Computed values

| Compound | Symmetry | Theory | Lowest Γ-point phonon frequency excluding acoustic modes (imaginary reported as negative) [1/cm] |
|---|---|---|---|
| TaSi₂ | No. 63 | DFT-PBEsol | 70.24 |